Task: estimate the HSE03 result for Al2In2N3P (space group Cm) (+0.5% uniaxial strain along [001]).
Answer: calculated band gap Eg 0.4 eV